Computed values

crystal  symmetry  theory  ΔHf [eV per atom]
BrF2Tl3  Cmcm, no. 63  GGA-PBEsol  -1.34
PrMoO3  Pnma  r²SCAN+U  -2.88